Simulation summary

We ran r2SCAN on a Ga atom (bonded to 4 O; 3.00 Å from the defect) at an O vacancy holding one H (charge -1; as H on metal; the missing O was bonded to 2 In and 1 Zn; nearest metals Zn at 1.7 Å, In at 1.7 Å, In at 2.3 Å, Zn at 3.2 Å and In at 3.3 Å) in amorphous InGaZnO4 of low density (5.53 g/cm³) (remark: such values missed their lab check; a learned potential made the glass; metals trap two of the electrons, and in HSE06 such forms are almost never as stable as charge +1) and found that its C_Q(⁷¹Ga) is 21.1 MHz and its ηQ is 0.52.